DFT results

[r²SCAN] Cu₃AsCl₃ (Pm, No. 6): crystal density = 4.153 g/cc, average distance from each atom to its closest neighbor = 2.302 Å, unit-cell parameter a = 5.979 Å, lattice constant b = 3.541 Å, length of lattice vector c = 7.175 Å, β (conventional cell) = 101.8 degrees
[r²SCAN] SrP (P6₃/mmc, No. 194), wurtzite-type initial configuration: crystal density = 2.673 g/cc, average distance from each atom to its closest neighbor = 3.039 Å, unit-cell parameter a = 5.291 Å, length of lattice vector c = 6.078 Å, shortest Sr nearest-neighbor distance = 3.039 Å
[PBEsol] Ni₆PtPd (Fm3̄m, No. 225): crystal density = 11.71 g/cc, average distance from each atom to its closest neighbor = 2.540 Å, unit-cell parameter a = 7.184 Å, mean Ni-site bond distance (CN = 12) = 2.540 Å
[r²SCAN] SrPt₂AlGe (P4/nmm, No. 129): crystal density = 9.750 g/cc, average distance from each atom to its closest neighbor = 2.696 Å, unit-cell parameter a = 4.313 Å, length of lattice vector c = 10.57 Å, mean Al-site bond distance (CN = 4) = 2.554 Å
[r²SCAN] ordered Sr₀.₅Ca₀.₅PtO₃ (C2/m, No. 12): crystal density = 8.536 g/cc, average distance from each atom to its closest neighbor = 2.101 Å, unit-cell parameter a = 10.07 Å, lattice constant b = 3.175 Å, length of lattice vector c = 14.94 Å, β (conventional cell) = 90.09 degrees
[r²SCAN] PbMgSeTe (Pmn21): crystal density = 5.824 g/cc, average distance from each atom to its closest neighbor = 2.733 Å, unit-cell parameter a = 4.484 Å, lattice constant b = 11.31 Å, length of lattice vector c = 4.927 Å, mean Pb-site bond distance (CN = 4) = 3.148 Å
[r²SCAN] Mo2Mn3Al (Cmmm): crystal density = 8.341 g/cc, average distance from each atom to its closest neighbor = 2.518 Å, unit-cell parameter a = 4.167 Å, lattice constant b = 12.37 Å, length of lattice vector c = 2.965 Å, mean Mo-site bond distance (CN = 8) = 2.539 Å
[PBEsol] Ba₄Cu₂S₅O (C2/m, No. 12): crystal density = 4.894 g/cc, average distance from each atom to its closest neighbor = 2.436 Å, unit-cell parameter a = 6.283 Å, lattice constant b = 14.71 Å, length of lattice vector c = 6.279 Å, β (conventional cell) = 94.54 degrees
[r²SCAN] Ca₂PdIrIn (Pnma, No. 62): crystal density = 7.304 g/cc, average distance from each atom to its closest neighbor = 2.826 Å, unit-cell parameter a = 17.46 Å, lattice constant b = 4.358 Å, length of lattice vector c = 5.900 Å
[PBEsol] Mn₄Rh₄Ir₃RuSi₄ (P4̄3m, No. 215): crystal density = 11.37 g/cc, average distance from each atom to its closest neighbor = 2.553 Å, unit-cell parameter a = 5.921 Å, mean Ru-site bond distance (CN = 8) = 2.547 Å
[rVV10] SnBiAs₂ (R3m, No. 160): crystal density = 6.912 g/cc, average distance from each atom to its closest neighbor = 2.830 Å, unit-cell parameter a = 4.125 Å, length of lattice vector c = 23.35 Å, mean Bi-site bond distance (CN = 3) = 2.869 Å
[PBEsol] Cu₃SbTe₄ (Pmm2, No. 25), Aem2 ordering: crystal density = 6.258 g/cc, average distance from each atom to its closest neighbor = 2.570 Å, unit-cell parameter a = 4.231 Å, lattice constant b = 8.635 Å, length of lattice vector c = 5.976 Å
[HSE06+D3] ordered Al₀.₂₅Ga₀.₇₅Te₀.₂₅Se₀.₂₅S₀.₅ (P1, No. 1), ordering with P1 symmetry, 0% of pairs unlike: crystal density = 4.200 g/cc, average distance from each atom to its closest neighbor = 2.414 Å, unit-cell parameter a = 7.486 Å, lattice constant b = 7.486 Å, length of lattice vector c = 8.529 Å
[r²SCAN] Ag₂P₂Se₇ (C2/m, No. 12): crystal density = 4.739 g/cc, average distance from each atom to its closest neighbor = 2.293 Å, unit-cell parameter a = 9.704 Å, lattice constant b = 10.57 Å, length of lattice vector c = 6.188 Å, β (conventional cell) = 113.5 degrees
[PBEsol] FeRh₂Ge (Fm3̄m, No. 225): crystal density = 10.42 g/cc, average distance from each atom to its closest neighbor = 2.586 Å, unit-cell parameter a = 5.972 Å, mean Rh-site bond distance (CN = 8) = 2.586 Å
[r²SCAN] Ba₂IrRuIn₄ (Amm2, No. 38): crystal density = 8.089 g/cc, average distance from each atom to its closest neighbor = 2.873 Å, unit-cell parameter a = 8.076 Å, lattice constant b = 4.441 Å, mean Ru-site bond distance (CN = 9) = 2.993 Å